Within HSE06 hybrid DFT, triclinic AgTcO4F [P-1] is found to have a computed smallest direct gap of 1.90 eV.
Within r2SCAN meta-GGA, a neutral Sn vacancy in LaZnSn [P63/mmc] (Sn-rich) (remark: ends as Zn on Sn's site, 4.8 Å from a vacancy of Zn) is found to have a formation energy E_f of 2.5 eV.
orthorhombic ZnGaON [Pca21] was studied in r2SCAN meta-GGA, where its m* (hole polaron) equals 2.0 m_0.
monoclinic digallium trisulfide [Cm] was studied in r2SCAN + spin-orbit coupling, where its thermoelectric power of the undoped crystal at 900 K equals -513 uV/K.